DFT results

Task: estimate the PET-OMAD-S (machine-learned potential) result for Ga4As3Bi [P-43m].
Answer: volume per atom 24.8 A^3/atom